Simulation summary

* half-Heusler HfRuSb, neutral hafnium antisite on the antimony site, 24-atom cell: HSE DOS near EF (about ±0.4 eV) 0.666 states/eV per atom
* Au2BiIn (Pm): BEEF-vdW DOS near EF (about ±0.4 eV) 0.389 states/eV per atom
* BaPtSn3 (Fmm2): SCAN DOS near EF (about ±0.4 eV) 0.359 states/eV per atom
* NiPV (P-62m), copper substitutional on nickel, 1 in 9: OFR2 (remark: doubtful: the average over energy may be far from the value at the Fermi level itself, and can even change the other way) DOS near EF (about ±0.4 eV) 0.900 states/eV per atom
* ordered W0.75Mo0.25Si2 (P4/mmm), neutral silicon-site vacancy (site 3 of 4), 48-atom cell: HSE DOS near EF (about ±0.4 eV) 0.191 states/eV per atom
* Ge3Hf3Ti2 (P63/mcm), bismuth substitutional on germanium, 1 in 12: HSE DOS near EF (about ±0.4 eV) 0.394 states/eV per atom
* Ag2Ga9Mg3 (Immm): SG4 DOS near EF (about ±0.4 eV) 0.294 states/eV per atom
* AlHf5Sn2 (C2/c), neutral hafnium-site vacancy (15-fold site), 32-atom cell: OFR2 DOS near EF (about ±0.4 eV) 0.825 states/eV per atom
* GaMgO4V (Imma), nickel substitutional on vanadium, 1 in 4: optPBE-vdW DOS near EF (about ±0.4 eV) 0.308 states/eV per atom, spin polarization around the Fermi energy 92.70 %, total spin moment ms of the cell 7 Bohr magnetons, highest spin magnetic moment among all atomic sites 1.643 Bohr magnetons
* B2Mn2Zr (I4/mmm), neutral zirconium-site vacancy, 25-atom cell: HSE DOS near EF (about ±0.4 eV) 0.401 states/eV per atom, spin polarization around the Fermi energy -13.98 %, total spin moment ms of the cell 29.64 Bohr magnetons, highest spin magnetic moment among all atomic sites 3.209 Bohr magnetons
* Pt4SbSrZn (P-1): HSE DOS near EF (about ±0.4 eV) 0.228 states/eV per atom
* InPd7 (Fm-3m), mercury substitutional on indium, 1 in 4: r2SCAN+SOC DOS near EF (about ±0.4 eV) 1.160 states/eV per atom